amorphous ternary oxide containing indium and gallium in a mole ratio of 1 to 2, O atom (bonded to 1 In and 2 Ga; 2.86 Å from the defect) at interstitial H (charge -1; as a hydroxyl; nearest metals Ga at 2.4 Å, Ga at 2.5 Å, Ga at 2.8 Å, In at 2.9 Å and In at 3.2 Å)
functional: r2SCAN
remark: such values missed their lab check; a learned potential made the glass; metals trap two of the electrons, and in HSE06 such forms are almost never as stable as charge +1; includes a lasting rearrangement of the glass
quadrupole coupling C_Q of ¹⁷O: 5.42 MHz
field-gradient asymmetry η: 0.34

amorphous In-Ga-Zn oxide (In:Ga:Zn = 2:1:3), O atom (bonded to 1 Ga and 2 Zn; 3.47 Å from the defect) at interstitial H (charge -1; as H on metal; nearest metals In at 1.9 Å, In at 2.0 Å, In at 3.0 Å, Zn at 3.5 Å and Zn at 3.6 Å)
functional: LAK on r²SCAN geometries
remark: such values missed their lab check; a learned potential made the glass; usually not the lowest form at this charge; includes a lasting rearrangement of the glass
quadrupole coupling C_Q of ¹⁷O: 4.09 MHz

amorphous ternary oxide containing gallium and zinc in a mole ratio of 2 to 1, O atom (bonded to 2 Ga and 1 Zn; 3.61 Å from the defect) at an O vacancy with one H 2.3 Å away (charge -1; as H on metal; the missing O was bonded to 2 Ga and 1 Zn; the metals nearest to the vacant site are Zn at 1.2 Å, Ga at 1.7 Å, Ga at 2.5 Å, Ga at 3.0 Å and Ga at 3.1 Å)
functional: LAK on r²SCAN geometries
remark: such values missed their lab check; a learned potential made the glass; metals trap two of the electrons
quadrupole coupling C_Q of ¹⁷O: 4.75 MHz

amorphous ternary oxide containing indium and zinc in a mole ratio of 1 to 5, O atom (bonded to 1 In and 3 Zn; 3.99 Å from the defect) at interstitial H (charge -1; as H on metal; nearest metals Zn at 1.7 Å, Zn at 1.7 Å, Zn at 2.9 Å, Zn at 3.1 Å and Zn at 3.2 Å)
functional: r2SCAN
remark: such values missed their lab check; a learned potential made the glass; usually not the lowest form at this charge
quadrupole coupling C_Q of ¹⁷O: 3.22 MHz
field-gradient asymmetry η: 0.32

amorphous Ga2O3, O atom (bonded to 2 Ga; 2.67 Å from the defect) at interstitial H (charge -1; as a hydroxyl; nearest metals Ga at 2.3 Å, Ga at 2.3 Å, Ga at 2.4 Å, Ga at 2.5 Å and Ga at 2.9 Å)
functional: HSE06 on r²SCAN geometries
remark: such values missed their lab check; a learned potential made the glass; metals trap two of the electrons; includes a lasting rearrangement of the glass
quadrupole coupling C_Q of ¹⁷O: -5.71 MHz

amorphous InGaZnO4, O atom (bonded to 2 Ga and 1 Zn; 3.28 Å from the defect) at interstitial H (charge -1; as H on metal; nearest metals Zn at 1.6 Å, In at 1.9 Å, Zn at 2.5 Å, Ga at 3.5 Å and Ga at 3.5 Å)
functional: r2SCAN
remark: such values missed their lab check; a learned potential made the glass; usually not the lowest form at this charge
quadrupole coupling C_Q of ¹⁷O: 3.36 MHz
field-gradient asymmetry η: 0.29

amorphous ternary oxide containing indium and zinc in a mole ratio of 2 to 1, O atom (bonded to 1 In and 3 Zn; 3.52 Å from the defect) at an O vacancy with one H 3.7 Å away (charge -1; as H on metal; the missing O was bonded to 1 In and 2 Zn; the metals nearest to the vacant site are Zn at 1.7 Å, In at 1.8 Å, Zn at 1.8 Å, Zn at 3.0 Å and In at 3.4 Å)
functional: LAK on r²SCAN geometries
remark: such values missed their lab check; a learned potential made the glass; it may ionize in a larger cell; metals trap two of the electrons, and in HSE06 such forms are almost never as stable as charge +1
quadrupole coupling C_Q of ¹⁷O: -2.68 MHz

amorphous ternary oxide containing gallium and zinc in a mole ratio of 1 to 1, O atom (bonded to 1 Ga and 2 Zn; 3.71 Å from the defect) at an O vacancy (charge +2; the missing O was bonded to 1 Ga and 2 Zn; nearest metals Zn at 2.5 Å, Zn at 2.5 Å, Ga at 2.8 Å, Ga at 3.1 Å and Ga at 3.4 Å)
functional: HSE06 on r²SCAN geometries
remark: such values missed their lab check; a learned potential made the glass; includes a lasting rearrangement of the glass
quadrupole coupling C_Q of ¹⁷O: 4.52 MHz